[isotropic Eliashberg theory in r2SCAN] rhombohedral C₃Ga₂Hf₅ (R3̄m): superconducting critical temperature T_c from the isotropic Eliashberg equations = 0.0 K
[isotropic Eliashberg theory in r2SCAN] tetragonal BeCaRh (P4/nmm): superconducting critical temperature T_c from the isotropic Eliashberg equations = 0.0 K
[isotropic Eliashberg theory in PBEsol] Y3HgTe2 (Immm): superconducting critical temperature T_c from the isotropic Eliashberg equations = 0.0 K
[isotropic Eliashberg theory in r2SCAN] NiAs-type CuSn: superconducting critical temperature T_c from the isotropic Eliashberg equations = 0.0 K [experiment: CuSn (amorphous, metallic glass): superconducting temperature = 3 K]
[isotropic Eliashberg theory in r2SCAN] monoclinic N₆Sc₅Ti (C2/m): superconducting critical temperature T_c from the isotropic Eliashberg equations = 0.0 K
[isotropic Eliashberg theory in r2SCAN] Er5BS4 (I4/m): superconducting critical temperature T_c from the isotropic Eliashberg equations = 0.0 K
[isotropic Eliashberg theory in r2SCAN] rhombohedral CuGePSe (R3m): superconducting critical temperature T_c from the isotropic Eliashberg equations = 0.0 K
[isotropic Eliashberg theory in PBEsol] cubic AlC₄Zr₃ (Pm3̄m): superconducting critical temperature T_c from the isotropic Eliashberg equations = 0.8 K
[isotropic Eliashberg theory in PBEsol] hexagonal CaInY (P6₃/mmc): superconducting critical temperature T_c from the isotropic Eliashberg equations = 0.0 K
[isotropic Eliashberg theory in r2SCAN] orthorhombic Ga₃Ho₂Si (Pmm2): superconducting critical temperature T_c from the isotropic Eliashberg equations = 1.3 K
[isotropic Eliashberg theory in r2SCAN] monoclinic Ba₅O₆Y (C2/m): superconducting critical temperature T_c from the isotropic Eliashberg equations = 0.0 K
[Eliashberg theory (on r2SCAN's linear response, with PBEsol's spin-orbit correction)] trigonal C₂HfTa₃ (P3̄m1), spin-orbit: if heavy: superconducting critical temperature T_c from the isotropic Eliashberg equations = 1.6 K, T_c (anisotropic Eliashberg, r2SCAN, any SOC correction included) = 1.9 K, electron-phonon coupling constant = 0.57, r2SCAN logarithmically averaged phonon energy ħω_log, with the spin-orbit coupling correction if any = 12.2 meV, Sommerfeld constant from r2SCAN with any spin-orbit coupling correction included = 9.70 mJ/(mol K²), clean-limit London penetration depth (r2SCAN, with any spin-orbit correction) = 71 nm
[Eliashberg theory (on r2SCAN's linear response, with PBEsol's spin-orbit correction)] rhombohedral C₂Ta₂Zr (R3̄m), spin-orbit: if heavy: superconducting critical temperature T_c from the isotropic Eliashberg equations = 0.0 K, T_c (anisotropic Eliashberg, r2SCAN, any SOC correction included) = 0.0 K, electron-phonon coupling constant = 0.22, r2SCAN logarithmically averaged phonon energy ħω_log, with the spin-orbit coupling correction if any = 31.1 meV, Sommerfeld constant from r2SCAN with any spin-orbit coupling correction included = 2.78 mJ/(mol K²), λ⟨ω²⟩ (r2SCAN, with any SOC correction) = 508 meV²
[isotropic Eliashberg theory in r2SCAN] orthorhombic N₄Sc₃Ti (Cmmm), spin-orbit: if heavy: superconducting critical temperature T_c from the isotropic Eliashberg equations = 0.0 K
[isotropic Eliashberg theory in r2SCAN] tetragonal Cu₈Ni₄Sr (I4/mmm): superconducting critical temperature T_c from the isotropic Eliashberg equations = 0.0 K
[isotropic Eliashberg theory in r2SCAN] monoclinic Ba₃N₂Sn₂ (P2₁/m): superconducting critical temperature T_c from the isotropic Eliashberg equations = 0.0 K
[isotropic Eliashberg theory in r2SCAN] Zr4CuO2 (Cmcm): superconducting critical temperature T_c from the isotropic Eliashberg equations = 1.6 K
[isotropic Eliashberg theory in PBEsol] cubic N₄YZr₃ (Pm3̄m): superconducting critical temperature T_c from the isotropic Eliashberg equations = 5.1 K
[isotropic Eliashberg theory in r2SCAN] AlGeO2 (R-3m): superconducting critical temperature T_c from the isotropic Eliashberg equations = 3.6 K
[isotropic Eliashberg theory in r2SCAN] orthorhombic SSc₄Se₃ (Cmmm): superconducting critical temperature T_c from the isotropic Eliashberg equations = 1.9 K
[isotropic Eliashberg theory in r2SCAN] orthorhombic Ba₃Na₂Pd (Cmmm): superconducting critical temperature T_c from the isotropic Eliashberg equations = 0.0 K
[isotropic Eliashberg theory in r2SCAN] tetragonal CsPb₁₂ (I4/mmm): superconducting critical temperature T_c from the isotropic Eliashberg equations = 5.1 K
[isotropic Eliashberg theory in PBEsol] monoclinic N₅ScTi₄ (C2/m): superconducting critical temperature T_c from the isotropic Eliashberg equations = 4.1 K
[isotropic Eliashberg theory in r2SCAN] cubic MoSi (P2₁3): superconducting critical temperature T_c from the isotropic Eliashberg equations = 11.5 K
[isotropic Eliashberg theory in r2SCAN] orthorhombic N₃Y₂Zr (Immm): superconducting critical temperature T_c from the isotropic Eliashberg equations = 0.9 K
[Eliashberg theory (on r2SCAN's linear response, with PBEsol's spin-orbit correction)] Ta2Nb3Mo2 (I4mm), spin-orbit: if heavy: superconducting critical temperature T_c from the isotropic Eliashberg equations = 5.2 K, T_c (anisotropic Eliashberg, r2SCAN, any SOC correction included) = 5.5 K, electron-phonon coupling constant = 0.74, r2SCAN logarithmically averaged phonon energy ħω_log, with the spin-orbit coupling correction if any = 15.5 meV, Sommerfeld constant from r2SCAN with any spin-orbit coupling correction included = 27.91 mJ/(mol K²), clean-limit London penetration depth (r2SCAN, with any spin-orbit correction) = 37 nm
[isotropic Eliashberg theory in r2SCAN] SrPd4Al8 (I4/mmm): superconducting critical temperature T_c from the isotropic Eliashberg equations = 0.0 K
[isotropic Eliashberg theory in r2SCAN] orthorhombic Ag₂InY₆ (Immm): superconducting critical temperature T_c from the isotropic Eliashberg equations = 0.7 K
[isotropic Eliashberg theory in r2SCAN] Ca (Im-3m): superconducting critical temperature T_c from the isotropic Eliashberg equations = 0.0 K
[isotropic Eliashberg theory in r2SCAN] antiperovskite InLa₃O (Pm3̄m), spin-orbit: if heavy: superconducting critical temperature T_c from the isotropic Eliashberg equations = 0.0 K [experiment: superconducting temperature = 10 K (perovskite)]
[isotropic Eliashberg theory in r2SCAN] tetragonal Hf₄N₅Zr (I4/m): superconducting critical temperature T_c from the isotropic Eliashberg equations = 10.9 K
[isotropic Eliashberg theory in r2SCAN] orthorhombic SY₂Zn (Cmcm): superconducting critical temperature T_c from the isotropic Eliashberg equations = 1.0 K